Q: What does r2SCAN give for Hf$_4$AlC$_3$ (P6$_3$/mmc, No. 194)?
A: The spin polarization P of the electric current (P < 0 for minority spin) is 0.00 %, the minimum directional plasma frequency is 1.90 eV, the highest Drude plasma frequency along any direction is 3.90 eV, the resistivity–mean free path product is 27.2 10⁻¹⁶ Ω m², the (ρλ)_min (best transport axis) is 20.5 10⁻¹⁶ Ω m² and the (ρλ)_max (worst axis) is 79.5 10⁻¹⁶ Ω m².

Task: estimate the r2SCAN result for SrCa$_2$Ag (Cmcm, No. 63).
Answer: spin polarization P of the electric current (P < 0 for minority spin) 11 %, minimum directional plasma frequency 3.03 eV, highest Drude plasma frequency along any direction 3.52 eV, resistivity–mean free path product 20.6 10⁻¹⁶ Ω m², (ρλ)_min (best transport axis) 17.9 10⁻¹⁶ Ω m² and (ρλ)_max (worst axis) 23.0 10⁻¹⁶ Ω m²

Q: What does r2SCAN give for ScCu$_3$ (Pmmn, No. 59)?
A: The spin polarization P of the electric current (P < 0 for minority spin) is 0.00 %, the minimum directional plasma frequency is 3.83 eV, the highest Drude plasma frequency along any direction is 5.40 eV, the resistivity–mean free path product is 12.2 10⁻¹⁶ Ω m², the (ρλ)_min (best transport axis) is 9.6 10⁻¹⁶ Ω m² and the (ρλ)_max (worst axis) is 19.2 10⁻¹⁶ Ω m².

Q: What does r2SCAN+rVV10 give for LiMgIn (P6$_3$/mmc, No. 194)?
A: The spin polarization P of the electric current (P < 0 for minority spin) is 0.00 %, the root-mean-square band velocity at E$_F$ is 9.00 10⁵ m/s, the minimum directional plasma frequency is 4.75 eV, the resistivity–mean free path product is 16.8 10⁻¹⁶ Ω m², the (ρλ)_min (best transport axis) is 12.9 10⁻¹⁶ Ω m² and the (ρλ)_max (worst axis) is 20.0 10⁻¹⁶ Ω m².